Simulation summary

monoclinic ordered MgS₀.₂₅Se₀.₂₅Te₀.₅ in Pm, under an applied pressure of 1.5 GPa by PBE => volume 28.3 Å³/atom
HfV4N5 in Immm by MACE-MPA-0 (machine-learned potential) (remark: without LO-TO splitting) => highest zone-center phonon frequency 576 cm-1
orthorhombic perovskite MgTiO₃ by r²SCAN => energy relative to the C2/m structure -6.32 meV/atom
cubic ordered Al₀.₂₅Ga₀.₇₅P in P-43m, under biaxial strain of +3% in the (001) plane by HSE06@PBE => computed smallest direct gap 1.921 eV
orthorhombic V₂MoRu₃Si₃ in Amm2, lattice parameters set to Ta₂MoRu₃Si₃ values by r²SCAN => mean distance to the nearest neighbour 2.477 Å, mean distance from the V site to its 11 nearest neighbours 2.801 Å
Hf₂TiS₅Se, 2D form by HSE06 => computed smallest direct gap 1.266 eV
orthorhombic Ru₅Pt₃ in Pmm2 by PBE => lowest optical phonon at the zone centre (negative if imaginary) 69.43 cm⁻¹
cubic MnS₂ in Pa-3 by LDA (remark: doubtful: it includes the strain energy of another functional's geometry) => formation energy -0.72 eV/atom; vs experiment: MnS2 (hauerite, Pa-3): formation enthalpy = -0.7732 eV/atom (298 K)
HfPd in Pm-3m by optB88-vdW => density of states within about 0.2 eV of the Fermi level 0.949 states/eV per atom, mean Fermi velocity 5.347 10⁵ m/s
AuGaCl4 in C2/m by PBE+D3(BJ) => formation energy -0.73 eV/atom
monoclinic ordered Hf₀.₅Ti₀.₅GeO₄ in C2/m, under biaxial strain of +1% in the (010) plane by r²SCAN => lattice constant a 9.245 Å, lattice constant b 5.912 Å, lattice constant c 4.633 Å, density 6.554 g/cm³, mean distance to the nearest neighbour 1.931 Å, shortest distance from Ti to its first shell of neighbours 1.932 Å
cubic CoCuAl in F-43m by PBEsol => volume 13.6 Å³/atom
orthorhombic CsNbWO₆ in Imma, (100) plane strained biaxially by +4.5%, remaining dimensions unchanged by PBEsol => energy relative to the unstrained cell 52.31 meV/atom, mean in-plane stress, positive in tension 11.44 GPa
InGaAs2 in Cm, -2% biaxial strain in the (001) plane by PBEsol => energy relative to the unstrained cell 8.280 meV/atom, mean in-plane stress, positive in tension -2.599 GPa
trigonal CoAg₂Cu₅ in P3m1 by PET-OMat-S (machine-learned potential) (remark: without LO-TO splitting) => highest zone-center phonon frequency 245 cm-1
Ru3Pt in P-6m2, -1.5% biaxial strain in the (0001) plane by PET-MAD-S 1.6 (machine-learned potential) => energy relative to the unstrained cell 10.88 meV/atom, mean in-plane stress, positive in tension -8.669 GPa